With G0W0@ωB97X-D3(BJ)//ωB97X-D3(BJ), we obtain for gaseous TaCl4(hfac) (name: tetrachloro(hexafluoroacetylacetonato)tantalum) (remark: not checked against measurements) a binding energy of occupied level 31 (counted from the highest, with levels of like energy grouped) of 26.5 eV, a binding energy of occupied level 32 (counted from the highest, with levels of like energy grouped) of 33.9 eV and a binding energy of occupied level 33 (counted from the highest, with levels of like energy grouped) of 38.9 eV.
Calculations on gaseous CoCl2(py) (name: dichloro(pyridine)cobalt) with G0W0@ωB97X-D3(BJ)//ωB97X-D3(BJ) (remark: not checked against measurements) yield a binding energy of occupied level 31 (counted from the highest, with levels of like energy grouped) of 17.4 eV, a binding energy of occupied level 32 (counted from the highest, with levels of like energy grouped) of 18.9 eV, a binding energy of occupied level 33 (counted from the highest, with levels of like energy grouped) of 21.7 eV, a binding energy of occupied level 34 (counted from the highest, with levels of like energy grouped) of 23.5 eV, a binding energy of occupied level 35 (counted from the highest, with levels of like energy grouped) of 25.4 eV and a binding energy of occupied level 36 (counted from the highest, with levels of like energy grouped) of 26.4 eV.